Computed values

- tetragonal cadmium zinc telluride (CdZnTe2) (P-4m2), uniaxial [001] strain of +0.8%: PBE unit cell dimension a 4.497 Å, lattice parameter c 6.491 Å, calculated density 5.476 g cm⁻³, average nearest-neighbour interatomic distance 2.737 Å, shortest Zn nearest-neighbour distance 2.700 Å, d_max from Zn to its first coordination shell 2.700 Å
- Ni7Au6Ge2 (Fd-3m): PBE unit cell dimension a 12.06 Å
- trigonal indium hafnium zirconium silicide (In2HfZrSi2) (P-3m1): PBE unit cell dimension a 4.817 Å, lattice parameter c 5.820 Å, calculated density 7.887 g cm⁻³, average nearest-neighbour interatomic distance 2.824 Å, shortest Si nearest-neighbour distance 2.782 Å, d_max from Si to its first coordination shell 3.158 Å
- BiSb7Te12 (R3m), +1% biaxial strain in the (0001) plane: PBE+D3(BJ) unit cell dimension a 8.661 Å, lattice parameter c 29.53 Å, calculated density 6.733 g cm⁻³, average nearest-neighbour interatomic distance 3.040 Å, shortest Bi nearest-neighbour distance 3.090 Å, d_max from Bi to its first coordination shell 3.198 Å